Computed values

Compound	Space group	Method	Formation energy [eV atom⁻¹]
La2 Si2 Yb1	P4/mbm	DFT (r2SCAN)	-0.78